Compound; Space group; Method; Remark; Highest phonon wavenumber at q = 0 (without LO–TO splitting) [cm-1]
Lu4Ca3O9; R32, #155; MACE-MPA-0+D3(BJ) (machine-learned potential); without LO-TO splitting; 659